{"formula": "orthorhombic Ru2WNbTa2", "sg": "Cmmm, orthorhombic", "case": "point defect V_Ta (q = 0), supercell size: 24 atoms, reference: pure elements", "xc": "DFT (r2SCAN)", "defect formation enthalpy ΔHf [eV]": 2.66}
{"formula": "trigonal Zn4S2SeTe", "sg": "P3m1, trigonal", "case": "point defect Br_Te (site 1 of 2), sublattice concentration 1/8", "xc": "optPBE-vdW", "remark": "doubtful: it includes the strain energy of another functional's geometry", "energy of substitution [eV]": -0.02}
{"formula": "full-Heusler Fe2MnSi", "case": "point defect Cr_Mn, sublattice concentration 1/8", "xc": "DFT (PBEsol)", "unit-cell parameter a [Å]": 5.520, "doped-site bond distance d_avg, averaged over the 8 nearest neighbours [Å]": 2.371, "atomic volume change ΔΩ/Ω0 [%]": 0.036}
{"formula": "orthorhombic Zn2Hg3SeTe4", "sg": "Imm2, orthorhombic", "xc": "PET-OMAD-S (machine-learned potential)", "remark": "without LO-TO splitting", "highest-frequency Γ mode without LO–TO splitting [cm-1]": 188}
{"formula": "tetragonal ordered Ga0.25Al0.75As", "sg": "I-42m, tetragonal", "case": "point defect Si_Al (site 1 of 2), sublattice concentration 1/15", "xc": "DFT (PBEsol)", "computed largest gap near EF [eV]": 1.318, "computed E_LUMO − E_HOMO [eV]": 0.000, "experiment": "undoped Ga0.25Al0.75As (alloy, F-43m): band gap = 2.0 eV (300 K, indirect, Schottky barrier photoresponse)"}
{"formula": "A15 AlMo3", "sg": "Pm-3n, cubic", "case": "point defect Ge_Mo, sublattice concentration 1/24", "xc": "DFT (r2SCAN)", "DOS within ~0.4 eV of EF [states/eV per atom]": 0.481}
{"formula": "AgBiF4", "sg": "P4/mmm", "case": "(101) surface, 6.5 Å film", "xc": "vdW-DF3-opt2", "VBM depth below vacuum [eV]": 6.66}
{"formula": "monoclinic Mn3K2S4", "sg": "P2/c, monoclinic", "case": "point defect V_S (q = 0) (site 2 of 2), 36-atom supercell", "xc": "hybrid DFT (HSE06)", "remark": "not the ground state", "computed largest gap near EF [eV]": 1.605, "computed E_LUMO − E_HOMO [eV]": 1.605, "M_tot per cell [μB]": 60, "largest local spin magnetic moment μ_spin [μB]": 4.546}
{"formula": "NiNbP2", "sg": "P63/mmc", "case": "(10-10) surface, 11.6 Å film", "xc": "hybrid DFT (HSE06)", "work function Φ [eV]": 5.05}
{"formula": "rhombohedral antimony(III) telluride", "case": "point defect Mn_Sb, sublattice concentration 1/14", "xc": "hybrid DFT (HSE06)", "remark": "doubtful: the k-mesh, or the interpolation on it, may be too coarse", "M_tot per cell [μB]": 4}
{"formula": "rhombohedral La4N2O", "sg": "R-3m, rhombohedral", "xc": "vdW-DF-cx", "DOS within ~0.2 eV of EF [states/eV per atom]": 0.619}
{"formula": "tetragonal Cs2TeCl4I2", "sg": "I4/mmm, tetragonal", "xc": "DFT (PBEsol)", "hole conductivity effective mass (directional harmonic mean) [m0]": 2.353, "VRH shear modulus G [GPa]": 5.01, "VRH Young's modulus [GPa]": 13.06, "c11 [GPa]": 19.12, "c12 [GPa]": 7.31}
{"formula": "(010) monoclinic AlIn2As2Sb surface", "sg": "Cm, monoclinic", "case": "t_film = 8.6 Å", "xc": "DFT (LDA)", "VBM depth below vacuum [eV]": 5.02}
{"formula": "Ba2MgBi2", "sg": "Cmc21", "case": "(100) surface, 9.9 Å film", "xc": "DFT (r2SCAN)", "CBM depth below vacuum [eV]": 2.81}
{"formula": "hexagonal In3Cu2Y3", "sg": "P-62m, hexagonal", "xc": "OFR2", "remark": "doubtful: it includes the strain energy of another functional's geometry", "E_f [eV atom⁻¹]": -0.47}
{"formula": "monoclinic lanthanum niobate", "case": "point defect Ni_Nb, sublattice concentration 1/4", "xc": "r2SCAN+rVV10", "M_tot per cell [μB]": 5, "largest local spin magnetic moment μ_spin [μB]": 2.187}
{"formula": "(11-20) trigonal Ga3InP3Sb surface", "sg": "P3m1, trigonal", "case": "t_film = 10.1 Å", "xc": "hybrid DFT (HSE06)", "CBM depth below vacuum [eV]": 3.64}
{"formula": "tetragonal SrGeN2", "sg": "I-42d, tetragonal", "xc": "DFT (r2SCAN)", "average volume per atom [Å3/atom]": 14.4}
{"formula": "rhombohedral TaS2 (tantalum disulfide)", "sg": "R-3m, rhombohedral", "case": "point defect Br_S (site 2 of 2), sublattice concentration 1/16", "xc": "r2SCAN+D3(BJ)", "energy of substitution [eV]": 0.25}
{"formula": "orthorhombic AlIn4PSb4", "sg": "Imm2, orthorhombic", "xc": "DFT (PBEsol)", "E_f [eV atom⁻¹]": -0.10}
{"formula": "trigonal W3TaSe6Te2", "sg": "P3m1, trigonal", "xc": "rVV10", "DOS within ~0.4 eV of EF [states/eV per atom]": 0.251}
{"formula": "(001) monoclinic TlBeBr3 surface", "sg": "C2/m, monoclinic", "case": "t_film = 5.4 Å", "xc": "r2SCAN+rVV10", "VBM depth below vacuum [eV]": 6.89}
{"formula": "monoclinic MnTaTe2", "sg": "P2_1/c, monoclinic", "case": "freestanding sheet, 1 monolayer", "xc": "rVV10", "computed electronic band gap [eV]": 0.00}
{"formula": "(010) monoclinic Sr4O3F2 surface", "sg": "C2/m, monoclinic", "case": "t_film = 5.4 Å", "xc": "DFT (LDA)", "remark": "doubtful: it includes the strain energy of another functional's geometry", "surface energy per unit area [J/m²]": 1.28}